First-principles data

Experiment gives Nb (Im-3m) at ambient pressure a band gap of 0 eV (a metal, no gap). PW91 predicts that Nb in Im-3m, cubic (at a pressure of 6 GPa) has a theoretical band gap of 0.00 eV.
mBJ predicts that YScIn2N4 in Pmm2 (+0.8% uniaxial strain along [100]) has a mean electron effective mass of 0.27 electron masses.
PBE+D3(BJ) predicts that WMoSe4 in Pmma (remark: without LO-TO splitting) has a highest zone-center phonon frequency of 338 cm⁻¹.
DFT-r2SCAN gives MgSe2Zn in Cm, monoclinic (-1.6% (100) biaxial strain) a volume of 24.0 Å³ per atom.
rev-vdW-DF2 gives Se3TeW2 in P-3m1, trigonal (P-3m1 chemical order, 6% hetero-pairs) a theoretical band gap of 0.58 eV.
DFT-r2SCAN gives IrCo2NiSi4 in Pm a density of states within about 0.2 eV of the Fermi level of 0.294 states/eV per atom.
When HfMn2 (P63/mmc) is measured, a = 5.007, c = 8.237 Å (MgZn2 type (C14)). DFT-PBEsol predicts that HfMn2 in P63/mmc, hexagonal has a density of 11.86 g/cm³, a mean distance to the nearest neighbour of 2.528 Å, a lattice constant a of 4.824 Å, a lattice constant c of 8.010 Å and a mean distance from the Hf site to its 16 nearest neighbours of 2.873 Å.
PET-OMat-S (machine-learned potential) predicts that Al3GaN6Sc2 in C2/m, monoclinic (remark: without LO-TO splitting) has a highest zone-center phonon frequency of 726 cm⁻¹.
DFT-r2SCAN gives AgNaO in I4/mmm, tetragonal (remark: doubtful: it includes the strain energy of another functional's geometry) a formation energy of -0.94 eV per atom.
DFT-PBEsol gives SiGe in Cm (-2% biaxial strain in the (010) plane) a longest distance from Si to its first shell of neighbours of 2.399 Å and a strain normal to the (010) plane of 1.114 %.
MACE-MPA-0+D3(BJ) (machine-learned potential) gives LaO8Ta2Y in C2, monoclinic a formation energy of -3.47 eV per atom.
DFT-r2SCAN gives NbWCo6 in P-6m2 (spins alternating (0001) planes) (remark: doubtful: it includes the strain energy of another functional's geometry) an energy relative to the ferromagnetic start of 40.92 meV per Co atom.